DFT results

r2SCAN+rVV10 gives a C atom (bonded to O, and to Zr of the surface) of intact adsorbed CO on bare monoclinic ZrO2(-111) (coverage 0.75 per nm²) a C–O bond length of 1.12 Å, an adsorbate–surface C–Zr bond length of 2.56 Å and a perpendicular height above the outermost heavy atom of the adsorbate-free substrate of 1.3 Å.